Computed values

Formula  Space group  System  Functional  Remark  Result
TiAl2  Cmmm  0.2 atomic percent excess aluminum, in the setting with a shorter than b  RPBE + transition-state theory with r2SCAN vibrations  the same calculation in r2SCAN missed its lab check on diffusion in compounds; a lower path may exist  local Arrhenius slope at 300 °C, as an activation energy, of the net-transport (not tracer) diffusivity of Ti in the b direction 2.74 eV; log₁₀ of the b-axis Ti diffusivity for net mass transport (not the tracer diffusivity) in cm²/s at 100 °C -39.3; log₁₀ of the b-axis Ti diffusivity for net mass transport (not the tracer diffusivity) in cm²/s at 300 °C -26.4; log₁₀ of the b-axis Ti diffusivity for net mass transport (not the tracer diffusivity) in cm²/s at 400 °C -22.9
Al3Ti  I4/mmm  0.2 at.% excess Ti, D022 structure  RPBE + transition-state theory with r2SCAN vibrations  the same calculation in r2SCAN missed its lab check on diffusion in compounds  Arrhenius activation energy of the basal-plane mass-transport diffusion coefficient of Ti (not the tracer coefficient) at 300 °C 2.79 eV; log10 D of Ti (D in cm²/s, net transport, not tracer) at 100 °C, perpendicular to the c axis -41.0; log10 D of Ti (D in cm²/s, net transport, not tracer) at 300 °C, perpendicular to the c axis -27.8; log10 D of Ti (D in cm²/s, net transport, not tracer) at 400 °C, perpendicular to the c axis -24.2